Computed values

| Crystal | Space group | Case | Functional | Remark | Result |
|---|---|---|---|---|---|
| GeSi3 | P-4m2, #115 | (100) in-plane biaxial strain of -3% | DFT (PBEsol) | - | energy relative to the unstrained structure 22.89 meV per atom; mean biaxial stress (tension positive) -5.688 GPa |
| MgCu2-type ScFe2 | - | - | DFT (PBE) | - | density of states within about 0.2 eV of the Fermi energy 0.722 states/eV per atom; DOS spin polarization near E_F 21.62 %; largest local magnetic moment (spin contribution) 1.628 μB |
| MgZnO2 | R-3m, #166 | +3% strain along the [11-20] axis, no transverse cell relaxation | PBEsol+D3 | - | energy relative to the unstrained structure 7.827 meV per atom; uniaxial tensile stress (negative in compression) 8.571 GPa |
| Sb2Se2Te | R-3m, #166 | (0001) in-plane biaxial strain of +2% | PBE+D3(BJ) | doubtful: the gap is so narrow that the bands may be crossed or inverted | theoretical minimum vertical band gap 0.095 eV |
| SiO2 | P6_222, #180 | - | Tersoff (force field) | - | ΔE (vs. Cmcm phase) -65.98 meV per atom |
| Ru9Rh | P-6m2, #187 | -3% (0001) biaxial strain, out-of-plane dimension fixed | DFT (PBEsol) | - | theoretical E_gap 0.00 eV |
| Zr3TiC4 | Pm-3m, #221 | - | PET-OMat-S (machine-learned potential) | - | formation enthalpy -0.84 eV atom⁻¹ |
| SrSc2TiO6 | R3, #146 | - | DFT (PBE) | - | theoretical minimum vertical band gap 3.582 eV |